Relaxed structures from a DFT study of atomic H adsorbed on Si-terminated MnP-type RhSi(011) (axes b < a < c) precovered with 15.2 H per nm²

They can include metastable forms and reference structures, such as a clean host or a free molecule. Learned potentials proposed many of the starting structures, and made any amorphous part.

A slab (H25Rh48Si48), relaxed in rev-vdW-DF2 with the first 48 atoms held:
121
Lattice="13.2151 0 0 -5.5688 11.9845 0 0 0 22.5" pbc="T T F"
Si 12.645 1.027 6
Si 5.431 1.414 6
Si 7.949 4.023 6
Si 0.735 4.41 6
Si 3.253 7.019 6
Si 9.255 7.406 6
Si -1.443 10.016 6
Si 4.559 10.403 6
Rh 10.353 0.718 6.726
Rh 1.421 2.201 6.726
Rh 5.657 3.714 6.726
Rh 9.94 5.197 6.726
Rh 0.961 6.71 6.726
Rh 5.244 8.194 6.726
Rh -3.735 9.707 6.726
Rh 0.548 11.19 6.726
Rh 3.475 0.243 6.992
Rh 7.711 1.756 6.992
Rh -1.221 3.239 6.992
Rh 3.015 4.752 6.992
Rh 7.298 6.235 6.992
Rh -1.681 7.748 6.992
Rh 2.602 9.231 6.992
Rh 6.838 10.744 6.992
Si 3.701 2.543 7.718
Si 9.702 2.93 7.718
Si -0.995 5.539 7.718
Si 5.006 5.926 7.718
Si 7.524 8.535 7.718
Si 0.31 8.922 7.718
Si 2.828 11.531 7.718
Si -4.386 11.918 7.718
Si 0.161 2.173 8.795
Si 6.162 2.559 8.795
Si 8.68 5.169 8.795
Si 1.466 5.556 8.795
Si 3.984 8.165 8.795
Si -3.23 8.552 8.795
Si -0.712 11.161 8.795
Si 5.289 11.548 8.795
Rh 6.848 0.35 9.521
Rh 11.084 1.863 9.521
Rh 2.152 3.346 9.521
Rh 6.388 4.859 9.521
Rh -2.544 6.343 9.521
Rh 1.692 7.856 9.521
Rh 5.975 9.339 9.521
Rh -3.004 10.852 9.521
Rh 4.227 1.391 9.764
Rh 8.435 2.927 9.764
Rh -0.465 4.382 9.771
Rh 3.737 5.921 9.76
Rh 8.055 7.382 9.757
Rh -0.957 8.918 9.759
Rh 3.361 10.381 9.762
Rh 7.562 11.921 9.773
Si 9.099 0.729 10.431
Si 1.945 1.077 10.45
Si 4.409 3.725 10.431
Si 10.481 4.059 10.436
Si -0.289 6.718 10.436
Si 5.781 7.064 10.431
Si 8.224 9.718 10.432
Si 1.085 10.059 10.428
Si 11.535 0.668 11.622
Si 0.895 3.265 11.635
Si 9.397 6.255 11.647
Si -2.553 9.664 11.649
Si 5.569 0.266 11.655
Si 6.849 3.668 11.658
Si 2.148 6.665 11.66
Si 4.71 9.249 11.657
Rh 7.561 1.443 12.265
Rh 2.874 4.45 12.266
Rh 7.081 5.966 12.265
Rh -1.826 7.45 12.259
Rh 2.384 8.969 12.261
Rh 6.687 10.426 12.282
Rh -2.32 11.965 12.267
Rh 4.88 2.435 12.382
Rh 11.781 2.982 12.379
Rh 9.115 3.95 12.382
Rh 0.181 5.429 12.392
Rh 4.412 6.951 12.378
Rh 8.699 8.415 12.376
Rh -0.288 9.952 12.374
Rh 4.015 11.424 12.38
Rh 0.593 0.945 12.47
Si 9.762 1.785 13.309
Si 2.658 2.172 13.302
Si 5.101 4.803 13.291
Si -2.08 5.199 13.307
Si 0.401 7.799 13.287
Si 6.467 8.136 13.296
Si -4.276 10.758 13.312
Si 1.769 11.134 13.287
H -0.471 1.9 13.434
H 7.384 1.607 13.827
H 2.711 4.614 13.83
H 7.297 5.89 13.828
H -1.972 7.674 13.816
H 2.608 8.892 13.824
H 6.501 10.559 13.844
H -2.097 11.89 13.83
H -1.324 3.315 13.925
H 4.399 7.25 13.947
H 8.965 8.436 13.95
H -0.284 10.271 13.939
H 4.292 11.534 13.949
H 5.149 2.544 13.954
H 9.085 4.248 13.953
H 0.462 5.553 13.962
H 0.563 0.675 14.062
H 9.933 1.688 14.791
H 2.46 2.282 14.779
H 5.274 4.699 14.771
H -2.284 5.357 14.777
H 0.572 7.708 14.767
H 6.303 8.239 14.776
H -4.054 10.591 14.778
H 1.609 11.252 14.768

A slab (H25Rh48Si48), relaxed in rev-vdW-DF2 with the first 48 atoms held:
121
Lattice="13.2151 0 0 -5.5688 11.9845 0 0 0 22.5" pbc="T T F"
Si 12.645 1.027 6
Si 5.431 1.414 6
Si 7.949 4.023 6
Si 0.735 4.41 6
Si 3.253 7.019 6
Si 9.255 7.406 6
Si -1.443 10.016 6
Si 4.559 10.403 6
Rh 10.353 0.718 6.726
Rh 1.421 2.201 6.726
Rh 5.657 3.714 6.726
Rh 9.94 5.197 6.726
Rh 0.961 6.71 6.726
Rh 5.244 8.194 6.726
Rh -3.735 9.707 6.726
Rh 0.548 11.19 6.726
Rh 3.475 0.243 6.992
Rh 7.711 1.756 6.992
Rh -1.221 3.239 6.992
Rh 3.015 4.752 6.992
Rh 7.298 6.235 6.992
Rh -1.681 7.748 6.992
Rh 2.602 9.231 6.992
Rh 6.838 10.744 6.992
Si 3.701 2.543 7.718
Si 9.702 2.93 7.718
Si -0.995 5.539 7.718
Si 5.006 5.926 7.718
Si 7.524 8.535 7.718
Si 0.31 8.922 7.718
Si 2.828 11.531 7.718
Si -4.386 11.918 7.718
Si 0.161 2.173 8.795
Si 6.162 2.559 8.795
Si 8.68 5.169 8.795
Si 1.466 5.556 8.795
Si 3.984 8.165 8.795
Si -3.23 8.552 8.795
Si -0.712 11.161 8.795
Si 5.289 11.548 8.795
Rh 6.848 0.35 9.521
Rh 11.084 1.863 9.521
Rh 2.152 3.346 9.521
Rh 6.388 4.859 9.521
Rh -2.544 6.343 9.521
Rh 1.692 7.856 9.521
Rh 5.975 9.339 9.521
Rh -3.004 10.852 9.521
Rh 4.232 1.393 9.761
Rh 8.436 2.931 9.767
Rh -0.468 4.382 9.802
Rh 3.736 5.923 9.76
Rh 8.053 7.385 9.76
Rh -0.957 8.914 9.764
Rh 3.36 10.383 9.767
Rh 7.561 11.918 9.76
Si 9.103 0.733 10.432
Si 1.958 1.067 10.427
Si 4.407 3.728 10.431
Si 5.778 7.066 10.431
Si 8.226 9.719 10.431
Si 1.084 10.06 10.43
Si 10.48 4.055 10.452
Si -0.284 6.709 10.453
Si 11.539 0.691 11.642
Si 0.897 3.259 11.613
Si 9.386 6.265 11.627
Si 5.571 0.267 11.652
Si 6.848 3.677 11.658
Si 2.14 6.67 11.654
Si 4.699 9.264 11.663
Si -2.551 9.666 11.655
Rh 7.548 1.45 12.265
Rh 2.867 4.45 12.265
Rh 7.078 5.977 12.267
Rh -1.828 7.444 12.284
Rh 2.379 8.97 12.276
Rh 6.691 10.446 12.265
Rh -2.317 11.97 12.262
Rh 0.586 0.972 12.376
Rh 4.878 2.441 12.377
Rh 11.788 2.966 12.381
Rh 9.112 3.953 12.403
Rh 4.405 6.956 12.376
Rh 8.702 8.43 12.379
Rh -0.292 9.956 12.375
Rh 4.011 11.444 12.389
Rh 0.185 5.443 12.467
Si 9.723 1.8 13.349
Si 2.639 2.159 13.286
Si 5.097 4.806 13.289
Si -2.155 5.229 13.312
Si 0.397 7.839 13.321
Si 6.46 8.151 13.286
Si -4.298 10.8 13.287
Si 1.768 11.144 13.291
H -0.469 4.069 13.415
H 7.329 1.6 13.823
H 2.723 4.606 13.831
H 7.292 5.913 13.832
H -1.985 7.674 13.84
H 2.619 8.909 13.837
H 6.532 10.61 13.828
H -2.102 11.906 13.827
H 11.681 2.373 13.853
H 5.149 2.578 13.945
H 4.402 7.264 13.943
H 8.969 8.558 13.949
H -0.315 10.277 13.94
H 0.576 1.243 13.951
H 9.005 4.177 13.985
H 0.622 5.741 13.972
H 4.306 11.545 13.958
H 9.816 1.687 14.838
H 2.464 2.28 14.765
H 5.272 4.705 14.769
H -2.255 5.3 14.799
H 0.555 7.777 14.807
H 6.288 8.272 14.765
H -4.12 10.699 14.767
H 1.596 11.26 14.771

A slab (H25Rh48Si48), relaxed in rev-vdW-DF2 with the first 48 atoms held:
121
Lattice="13.2151 0 0 -5.5688 11.9845 0 0 0 22.5" pbc="T T F"
Si 12.645 1.027 6
Si 5.431 1.414 6
Si 7.949 4.023 6
Si 0.735 4.41 6
Si 3.253 7.019 6
Si 9.255 7.406 6
Si -1.443 10.016 6
Si 4.559 10.403 6
Rh 10.353 0.718 6.726
Rh 1.421 2.201 6.726
Rh 5.657 3.714 6.726
Rh 9.94 5.197 6.726
Rh 0.961 6.71 6.726
Rh 5.244 8.194 6.726
Rh -3.735 9.707 6.726
Rh 0.548 11.19 6.726
Rh 3.475 0.243 6.992
Rh 7.711 1.756 6.992
Rh -1.221 3.239 6.992
Rh 3.015 4.752 6.992
Rh 7.298 6.235 6.992
Rh -1.681 7.748 6.992
Rh 2.602 9.231 6.992
Rh 6.838 10.744 6.992
Si 3.701 2.543 7.718
Si 9.702 2.93 7.718
Si -0.995 5.539 7.718
Si 5.006 5.926 7.718
Si 7.524 8.535 7.718
Si 0.31 8.922 7.718
Si 2.828 11.531 7.718
Si -4.386 11.918 7.718
Si 0.161 2.173 8.795
Si 6.162 2.559 8.795
Si 8.68 5.169 8.795
Si 1.466 5.556 8.795
Si 3.984 8.165 8.795
Si -3.23 8.552 8.795
Si -0.712 11.161 8.795
Si 5.289 11.548 8.795
Rh 6.848 0.35 9.521
Rh 11.084 1.863 9.521
Rh 2.152 3.346 9.521
Rh 6.388 4.859 9.521
Rh -2.544 6.343 9.521
Rh 1.692 7.856 9.521
Rh 5.975 9.339 9.521
Rh -3.004 10.852 9.521
Rh 4.227 1.391 9.764
Rh 8.435 2.927 9.764
Rh -0.465 4.382 9.771
Rh 3.737 5.921 9.76
Rh 8.055 7.382 9.757
Rh -0.957 8.918 9.759
Rh 3.361 10.381 9.762
Rh 7.562 11.921 9.773
Si 9.099 0.729 10.431
Si 1.945 1.077 10.45
Si 4.409 3.725 10.431
Si 10.481 4.059 10.436
Si -0.289 6.718 10.436
Si 5.781 7.064 10.431
Si 8.224 9.718 10.432
Si 1.085 10.059 10.428
Si 11.535 0.668 11.622
Si 0.895 3.265 11.635
Si 9.397 6.255 11.647
Si -2.553 9.664 11.649
Si 5.569 0.266 11.655
Si 6.849 3.668 11.658
Si 2.148 6.665 11.66
Si 4.71 9.249 11.657
Rh 7.561 1.442 12.265
Rh 2.874 4.45 12.266
Rh 7.081 5.966 12.265
Rh -1.826 7.45 12.259
Rh 2.384 8.969 12.261
Rh 6.687 10.426 12.282
Rh -2.32 11.965 12.267
Rh 4.88 2.435 12.382
Rh 11.781 2.982 12.379
Rh 9.115 3.95 12.382
Rh 0.181 5.429 12.392
Rh 4.412 6.951 12.378
Rh 8.699 8.415 12.376
Rh -0.288 9.952 12.373
Rh 4.015 11.423 12.38
Rh 0.593 0.945 12.47
Si 9.762 1.785 13.309
Si 2.658 2.172 13.302
Si 5.101 4.803 13.291
Si -2.08 5.199 13.307
Si 0.401 7.799 13.287
Si 6.467 8.136 13.296
Si -4.275 10.758 13.312
Si 1.768 11.134 13.287
H -0.471 1.9 13.434
H 7.384 1.607 13.827
H 2.711 4.613 13.83
H 7.297 5.89 13.828
H -1.972 7.674 13.816
H 2.608 8.892 13.824
H 6.501 10.559 13.844
H -2.097 11.89 13.83
H -1.324 3.316 13.925
H 4.399 7.25 13.947
H 8.965 8.436 13.95
H -0.284 10.271 13.939
H 4.292 11.535 13.949
H 5.149 2.544 13.954
H 9.085 4.248 13.953
H 0.462 5.553 13.961
H 0.563 0.675 14.062
H 9.933 1.688 14.791
H 2.46 2.282 14.779
H 5.274 4.699 14.771
H -2.284 5.357 14.778
H 0.572 7.708 14.767
H 6.303 8.239 14.776
H -4.054 10.591 14.778
H 1.609 11.252 14.768

A slab (H25Rh48Si48), relaxed in rev-vdW-DF2 with the first 48 atoms held:
121
Lattice="13.2151 0 0 -5.5688 11.9845 0 0 0 22.5" pbc="T T F"
Si 12.645 1.027 6
Si 5.431 1.414 6
Si 7.949 4.023 6
Si 0.735 4.41 6
Si 3.253 7.019 6
Si 9.255 7.406 6
Si -1.443 10.016 6
Si 4.559 10.403 6
Rh 10.353 0.718 6.726
Rh 1.421 2.201 6.726
Rh 5.657 3.714 6.726
Rh 9.94 5.197 6.726
Rh 0.961 6.71 6.726
Rh 5.244 8.194 6.726
Rh -3.735 9.707 6.726
Rh 0.548 11.19 6.726
Rh 3.475 0.243 6.992
Rh 7.711 1.756 6.992
Rh -1.221 3.239 6.992
Rh 3.015 4.752 6.992
Rh 7.298 6.235 6.992
Rh -1.681 7.748 6.992
Rh 2.602 9.231 6.992
Rh 6.838 10.744 6.992
Si 3.701 2.543 7.718
Si 9.702 2.93 7.718
Si -0.995 5.539 7.718
Si 5.006 5.926 7.718
Si 7.524 8.535 7.718
Si 0.31 8.922 7.718
Si 2.828 11.531 7.718
Si -4.386 11.918 7.718
Si 0.161 2.173 8.795
Si 6.162 2.559 8.795
Si 8.68 5.169 8.795
Si 1.466 5.556 8.795
Si 3.984 8.165 8.795
Si -3.23 8.552 8.795
Si -0.712 11.161 8.795
Si 5.289 11.548 8.795
Rh 6.848 0.35 9.521
Rh 11.084 1.863 9.521
Rh 2.152 3.346 9.521
Rh 6.388 4.859 9.521
Rh -2.544 6.343 9.521
Rh 1.692 7.856 9.521
Rh 5.975 9.339 9.521
Rh -3.004 10.852 9.521
Rh 4.231 1.392 9.758
Rh 8.436 2.921 9.762
Rh -0.465 4.386 9.759
Rh 3.738 5.924 9.762
Rh 8.055 7.385 9.763
Rh -0.959 8.918 9.756
Rh 3.365 10.383 9.773
Rh 7.556 11.911 9.77
Si 9.113 0.72 10.45
Si 1.954 1.071 10.434
Si 4.406 3.724 10.427
Si 10.475 4.069 10.43
Si -0.289 6.721 10.429
Si 5.782 7.061 10.43
Si 8.219 9.716 10.435
Si 1.088 10.055 10.432
Si 5.579 0.257 11.648
Si 11.538 0.687 11.634
Si 4.699 9.243 11.621
Si -2.548 9.659 11.646
Si 0.878 3.257 11.659
Si 6.849 3.662 11.654
Si 9.395 6.257 11.656
Si 2.143 6.669 11.656
Rh 7.567 1.438 12.266
Rh 11.779 2.981 12.265
Rh 2.868 4.441 12.26
Rh 7.077 5.965 12.263
Rh -1.834 7.436 12.263
Rh 2.375 8.958 12.282
Rh -2.304 11.968 12.258
Rh 0.586 0.952 12.39
Rh 4.886 2.432 12.372
Rh 9.106 3.952 12.38
Rh 0.185 5.431 12.377
Rh 4.407 6.954 12.379
Rh 8.696 8.431 12.38
Rh -0.296 9.935 12.374
Rh 6.695 10.44 12.378
Rh 3.991 11.422 12.47
Si 9.803 1.827 13.302
Si 2.644 2.15 13.285
Si 5.092 4.797 13.286
Si -2.054 5.15 13.29
Si 0.392 7.795 13.294
Si 6.461 8.105 13.308
Si -4.238 10.79 13.306
Si 1.727 11.141 13.313
H 5.31 10.857 13.43
H 7.406 1.609 13.829
H -1.217 2.903 13.828
H 2.703 4.608 13.823
H 7.299 5.874 13.826
H -1.995 7.599 13.826
H 2.569 8.842 13.844
H -2.039 11.932 13.815
H 5.173 2.57 13.937
H 0.46 5.545 13.946
H 4.388 7.257 13.947
H -0.39 10.186 13.948
H 6.951 10.681 13.924
H 0.578 1.259 13.96
H 9.087 4.242 13.951
H 8.98 8.529 13.95
H 3.754 11.303 14.062
H 9.985 1.699 14.78
H 2.487 2.267 14.765
H 5.266 4.699 14.766
H -2.224 5.264 14.769
H 0.553 7.689 14.775
H 6.301 8.218 14.79
H -4.008 10.67 14.776
H 1.478 11.272 14.779
